{"formula": "ZrPtZn2", "sg": "F-43m", "case": "(110)-oriented surface, film thickness 8.9 Å", "xc": "r2SCAN+SOC", "DOS within ~0.2 eV of E_F [states/eV per atom]": 0.686}
{"formula": "Ta4NbMo5", "sg": "P4/mmm", "case": "(110)-oriented surface, film thickness 6.8 Å", "xc": "DFT (PBEsol)", "remark": "doubtful", "DOS within ~0.2 eV of E_F [states/eV per atom]": 1.067}
{"formula": "Sr2PtZn", "sg": "P21/m", "case": "(010) surface, 4.4 Å film", "xc": "DFT (r2SCAN)", "DOS within ~0.2 eV of E_F [states/eV per atom]": 0.229}
{"formula": "IrRhAl2", "sg": "Fm-3m", "case": "(110)-oriented surface, film thickness 8.4 Å", "xc": "DFT (r2SCAN)", "DOS within ~0.2 eV of E_F [states/eV per atom]": 0.457}